Task: estimate the MACE-MPA-0 (machine-learned potential) result for ordered NiGe0.25Si0.75 in #38 (+1.5% biaxial strain in the (001) plane).
Answer: total energy per atom referenced to zero strain 4.443 meV/atom and direction-averaged in-plane stress σip (positive for tension) 3.884 GPa